DFT results

[r2SCAN] AgTaO₂(SeO₃) (No. 57): hole mass along the a-axis = 1.8 m₀, c-axis hole mass mh,c = 15 m₀
[r²SCAN+U] KCrF₄ (No. 63): calculated bandgap energy = 3.2 eV
[r2SCAN] Au₆GeBi₂ (No. 164): ⟨q_Bader⟩(Au) = -0.33 e, ⟨q_Bader⟩(Ge) = 0.47 e, ⟨q_Bader⟩(Bi) = 0.74 e
[r2SCAN] MnRhIr₂ (No. 139): optical dielectric constant (real part, 633 nm) = -14, imaginary part of the dielectric function at 633 nm = 37